Computed values

BaAl2S4 (barium aluminum sulfide) (space group #40); MACE-MPA-0 (machine-learned potential); minimum optical phonon frequency ω_min at the Γ point (imaginary modes negative): -52.45 1/cm
Fe4Al3 intermetallic (space group #139), under uniaxial strain of +3% in the [001] direction; PET-OMat-S (machine-learned potential); minimum optical phonon frequency ω_min at the Γ point (imaginary modes negative): 120.1 1/cm